Calculated properties

Within r2SCAN+D3(BJ), ordered Hf0.5Ti0.5S2 (P2/m) (remark: doubtful) is found to have a m_e* of 0.65 m_e.
Within PBE+D3(BJ), a 2D sheet of InBi2SbTe6 (Cm) (N = 2 layers) (remark: doubtful) is found to have a m_e* of 0.36 m_e.
ordered GeTe0.75Se0.25 (R3m) was studied in DFT (PBE) (remark: doubtful), where its m_e* equals 0.19 m_e.
Within PBE+D3, MgSbSe3 (R-3) is found to have a m_e* of 0.50 m_e.